Calculated properties

Fe6In5Pb (Immm) / HISS (remark: doubtful: it includes the strain energy of another functional's geometry) / enthalpy of mixing ΔH_mix from the P6/mmm end members FeIn and FePb: -13.33 meV/atom